adsorbed Cu monomer at a type-B step (triangular microfacet) on Ru(0001) | transition-state theory on r2SCAN+rVV10 with PBEsol's prefactor (remark: this method missed its lab check on barriers; the slab's magnetism may be an artefact) | k_terrace per path for hopping (T = 25 °C) 1.3e+10 s⁻¹ | k_terrace per path for hopping (T = 100 °C) 3.6e+10 s⁻¹
α-AlF₃(01-12) carrying one AlF₃ adspecies, added Al atom (originally bonded to 5 F) carrying 3 Br (the surface has 3 F fewer), 1.92 nm² cell | r2SCAN+rVV10 (remark: a state may be metastable) | Bader charge on Al 2.48 e | overall QTAIM (Bader) charge of the ligands -2.29 e | distance the Al atom is displaced outwards 0.37 Å | minimum bond length of the Al atom to the surface 1.80 Å | remaining surface coordination of the Al atom, ligands excluded 2
Y(Hf) substitutional point defect at the 180° domain wall with (110) wall plane in FE orthorhombic Pca2_1 Hf₀.₅Zr₀.₅O₂, with the tetragonal pattern reversed and the polar layers in register, cations ordered in planes that alternate along c, charge -1, defect at (0.5, 0.5, 0) of the non-polar parent's cell, one defect per 74 Å² of wall, wall moving with oxygen crossing the cation plane | LDA on r2SCAN+rVV10 geometries (remark: not checked against measurements; depends on the cell's width) | activation energy for motion of an equal area of pristine domain wall 0.257 eV
gas-phase reaction GaEt3 + H2S → GaEt2(SH) + C2H6 | PBE0-D3(BJ) (remark: not checked against measurements; the barrier from the reactants' complex may be much higher) | single-step enthalpy barrier at 298 K from separated reactants 21.6 kJ mol⁻¹ | entropy of activation at 298 K and 1 bar (elementary step, from separated reactants) -153 J/(mol K)
amorphous oxide of In and Zn in the atomic ratio 1:1, O atom (bonded to 3 In; to 3 In and 1 Zn without the defect; 3.07 Å from the defect) at an O vacancy holding two H (charge +2; as one H on metal and a hydroxyl; the missing O was bonded to 2 In and 1 Zn; nearest metals Zn at 1.9 Å, In at 2.0 Å, In at 2.3 Å, In at 3.2 Å and In at 3.4 Å) | r2SCAN (remark: not checked against measurements; a learned potential made the glass; without the cell's charged background, about 0.2 eV higher per unit of positive charge; with the core hole its sign may differ) | O 1s binding energy shift in the initial-state approximation, relative to the O mean in the pristine film -0.10 eV | initial-state oxygen 1s core-electron binding energy minus that of the same atom without the defect -0.22 eV
a 2-atom Rh cluster on bare TiN(100), lowest flat-lying form | r2SCAN+rVV10 | closest Rh···Rh contact within the cluster 2.63 Å | shortest distance to a surface N atom 1.92 Å | cluster charge by Bader (QTAIM) partitioning -0.86 e | sum of the Hirshfeld spin moments of the cluster atoms 0.4 Bohr magnetons | cluster/support interaction energy with the isolated cluster kept at its adsorbed geometry (positive for attraction) 6.22 eV
reaction Mo(PhEt)2* + O* → Mo(cyclo[C(CHCH3)CHCHCHCHCH])(PhEt)* + OH* on Mo(111), PhEt: ethylbenzene | harmonic transition-state theory on rev-vdW-DF2 (remark: this method missed its lab check on barriers; a lower minimum lies just before the saddle) | log10 k_fwd (s⁻¹ per site, unit coverages) at 200 °C 11.4 | log10 k_fwd (s⁻¹ per site, unit coverages) at 300 °C 11.5 | log10 k_fwd (s⁻¹ per site, unit coverages) at 400 °C 11.5
hexafluorobutadiene adsorbed on dried amorphous SiO2, with strained, exposed Si and 1.4 free OH per nm², coverage 0.69 per nm², intact | rev-vdW-DF2//r2SCAN+rVV10 (remark: the same calculation in r2SCAN+rVV10 missed its lab check; one small patch, and a learned potential made the glass; the surface is metastable, as it has a lower form; at best metastable, as a reacted form is lower in r2SCAN+rVV10) | ΔE_ads (negative means binding) -0.45 eV